Calculated properties

Q: What does RPBE give for the Si-terminated fluorite NiSi2(111) / 7 atomic planes of N-terminated rock-salt TaN(111) / Si-terminated fluorite NiSi2(111) junction (listed from the bottom up, matched at 3:4:3 surface cells, strained by up to 3%, each crystal's close-packed rows turned from the last one's by 30° then 30°, the two leads aligned) (remark: the same calculation in r2SCAN missed its lab check; an idealized interface)?
A: The interfacial work of adhesion, TaN to upper NiSi2 is 0.46 J/m^2.

Q: What does GGA-PBEsol give for the hcp Ru(0001) / CsCl-type NiAl(110) junction (listed from the bottom up, matched at 13:7 surface cells, strained by up to 1.1%, close-packed rows parallel) (remark: the same calculation in r2SCAN missed its lab check; an idealized interface)?
A: The W_adh, NiAl on Ru is 4.31 J/m^2.

Q: What does GGA-PBEsol give for the Mo(110)/TaC(001)/Mo(110) stack (bcc Mo, 4 atomic planes of rocksalt TaC) (listed from the bottom up, matched at 7:5:7 surface cells, strained by up to 0.8%, each crystal's close-packed rows turned from the last one's by 9° then 9°) (remark: the same calculation in r2SCAN missed its lab check; an idealized interface)?
A: The interface work of adhesion, TaC/top Mo is 3.62 J/m^2.

Task: estimate the r²SCAN result for the coincidence interface of RuAl(110) with Ti(0001) (matched at 10:18 surface cells, rotated by 5.3°, Ti strained by -2.2% and -4.2%) (remark: this method missed its lab check; an idealized interface; the partner is strained, as a thick film wouldn't be).
Answer: work of adhesion per unit area 4.82 J/m^2

Q: What does RPBE give for the fcc Ir(111) / D022 Al3Nb(112) junction (listed from the bottom up, matched at 13:3 surface cells, strained by up to 2.2%, each crystal's close-packed rows turned from the last one's by 21°) (remark: the same calculation in r2SCAN missed its lab check; an idealized interface)?
A: The W_adh, Al3Nb on Ir is 3.63 J/m^2.

Q: What does GGA-PBEsol give for the fcc Cu/FeB-type HfSi interface with (111)/(010) orientation (listed from the bottom up, matched at 12:2 surface cells, strained by up to 2.3%, each crystal's close-packed rows turned from the last one's by 1°) (remark: the same calculation in r2SCAN missed its lab check; an idealized interface)?
A: The W_adh, HfSi on Cu is 2.86 J/m^2.

Q: What does RPBE give for the hcp Ru(0001) / 4 atomic planes of fcc Ir(111) / hcp Ru(0001) junction (listed from the bottom up, strained by up to 0.4%, close-packed rows parallel) (remark: the same calculation in r2SCAN missed its lab check; an idealized interface)?
A: The work of adhesion between the iridium and the upper ruthenium is 4.61 J/m^2.

Q: What does r²SCAN give for the fcc Cu(111) / 3 atomic planes of Ta-terminated rock-salt TaN(111) / hcp Ru(0001) junction (listed from the bottom up, matched at 13:9:12 surface cells, strained by up to 1.4%, each crystal's close-packed rows turned from the last one's by 14° then 30°) (remark: this method missed its lab check; an idealized interface)?
A: The work of adhesion per unit area between the lower copper crystal and TaN is 4.04 J/m^2 and the interface work of adhesion, TaN/top Ru is 5.75 J/m^2.